Computed values

We ran r2SCAN+rVV10 on the band of the symmetric N-H stretch of weakly hydrogen-bonded NH2 bonded to Si (the lower in wavenumber of 2 such; 4 modes per cell) at the reacting site before the step N-H* + HfCl4 → N-HfCl3* + HCl on α-cristobalite SiO$_2$(101) slab bearing 4.9 NH$_2$ per square nanometer of surface (1.6 nm² cell) (remark: such values missed their lab check in r2SCAN+rVV10; one of several forms of this termination; rough for a hydrogen-bonded group) and found that its anharmonic frequency (Morse estimate) is 3252 cm^-1.